Calculated properties

* amorphous HfO2 with 6.7 OH per nm², reaction O-[C3H9Si]* + ZrCp(NMe2)3 → O-Zr(C5H5)(NMe2)2* + [C3H9Si]NMe2 (ZrCp(NMe2)3 = (cyclopentadienyl)tris(dimethylamido)zirconium) at a full inhibitor layer of (dimethylamino)trimethylsilane (bound by SiMe3(NMe2) + H* → SiC3H9* + C2H7N; 2.5 per nm²), less one molecule per cell,, 1.19 nm² cell, gas at 10 Pa: transition-state theory on HSE06-D3(BJ)//r²SCAN+rVV10 (remark: not checked against measurements; from a constrained structure, not a true saddle; one patch of a glass that a learned potential made; with estimated vibrations) common logarithm of the forward reaction rate coefficient (per second, from the adsorbed state) at 250 °C -8.8